Computed values

Ga(NMe2)3 adsorbed on hydroxylated β-Ga2O3(010), with 5.8 terminal OH and 5.8 bridging OH per nm² (coverage 0.73 per nm², intact) was studied in r²SCAN+rVV10 (remark: at best metastable, as a reacted form is lower in r2SCAN+rVV10), where its energy cost of deforming the surface to its adsorbed geometry equals 1.36 eV, its distortion energy of the adsorbate, E_dist,ads equals 1.25 eV, its interaction energy of adsorbate and substrate frozen in their adsorbed geometries equals -4.56 eV and its nonlocal dispersion component of E_ads equals -0.78 eV. trisilylamine adsorbed on a free sheet of graphene (coverage 0.77 per nm², intact) was studied in r²SCAN+rVV10, where its energy cost of deforming the surface to its adsorbed geometry equals 0.00 eV, its distortion energy of the adsorbate, E_dist,ads equals 0.05 eV, its interaction energy of adsorbate and substrate frozen in their adsorbed geometries equals -0.55 eV and its nonlocal dispersion component of E_ads equals -0.34 eV. Si(nPr)(OMe)3 adsorbed on Si0.5Ge0.5(100)-(2×1), with one H on each dimer atom (coverage 0.41 per nm², intact) was studied in r²SCAN+rVV10 (remark: one random arrangement of the alloy), where its energy cost of deforming the surface to its adsorbed geometry equals 0.01 eV, its distortion energy of the adsorbate, E_dist,ads equals 0.02 eV, its interaction energy of adsorbate and substrate frozen in their adsorbed geometries equals -0.53 eV and its nonlocal dispersion component of E_ads equals -0.38 eV. TaCl5 adsorbed on amorphous HfO2 with 6.7 OH per nm² (coverage 0.84 per nm², intact) was studied in r²SCAN+rVV10 (remark: one small patch, and a learned potential made the glass; a bond of the surface opens), where its energy cost of deforming the surface to its adsorbed geometry equals 2.12 eV, its distortion energy of the adsorbate, E_dist,ads equals 1.46 eV, its interaction energy of adsorbate and substrate frozen in their adsorbed geometries equals -6.05 eV, its nonlocal dispersion component of E_ads equals -0.39 eV, its ΔZPE of adsorption equals 0.02 eV and its maximum adsorbate vibrational wavenumber (harmonic approximation) equals 375 cm-1. bis(N,N'-diisopropylacetamidinato)iron adsorbed on hydroxylated α-Al2O3(0001), with 15.3 bridging OH per nm² (coverage 0.73 per nm², intact) was studied in r²SCAN+rVV10, where its energy cost of deforming the surface to its adsorbed geometry equals 0.03 eV, its distortion energy of the adsorbate, E_dist,ads equals 0.09 eV, its interaction energy of adsorbate and substrate frozen in their adsorbed geometries equals -1.33 eV and its nonlocal dispersion component of E_ads equals -0.88 eV. Within r²SCAN+rVV10, ZrCl4 on an amorphous SiO2 surface with an Si-CH3 density of 4.1 nm⁻² (coverage 0.69 per nm², intact) (remark: one small patch, and a learned potential made the glass; at best metastable, as a reacted form is lower in r2SCAN+rVV10) is found to have an energy cost of deforming the surface to its adsorbed geometry of 0.26 eV, a distortion energy of the adsorbate, E_dist,ads of 0.82 eV, an interaction energy of adsorbate and substrate frozen in their adsorbed geometries of -2.02 eV, a nonlocal dispersion component of E_ads of -0.42 eV, a ΔZPE of adsorption of 0.02 eV and a maximum adsorbate vibrational wavenumber (harmonic approximation) of 392 cm-1. Within r²SCAN+rVV10, Hf(NMe2)4 adsorbed on W(110), with half a layer of O in threefold hollows (2×1) (coverage 0.88 per nm², intact) (remark: partly dissociated, with a bond stretched by over 18%; at best metastable, as a reacted form is lower in r2SCAN+rVV10) is found to have an energy cost of deforming the surface to its adsorbed geometry of 0.82 eV, a distortion energy of the adsorbate, E_dist,ads of 2.91 eV, an interaction energy of adsorbate and substrate frozen in their adsorbed geometries of -6.75 eV and a nonlocal dispersion component of E_ads of -1.42 eV. Within r²SCAN+rVV10, AlH3(NMe3) adsorbed on bare RuAl(110) (coverage 1.00 per nm², intact) (remark: partly dissociated, with a bond stretched by over 18%) is found to have an energy cost of deforming the surface to its adsorbed geometry of 0.15 eV, a distortion energy of the adsorbate, E_dist,ads of 1.54 eV, an interaction energy of adsorbate and substrate frozen in their adsorbed geometries of -5.81 eV and a nonlocal dispersion component of E_ads of -0.47 eV.